Simulation summary

[MACE-MPA-0 (machine-learned potential)] TlInTe5 in I-4, I-4 order with 33% unlike pairs: E − E(I-4 order, 100% unlike pairs) = -3.659 meV atom⁻¹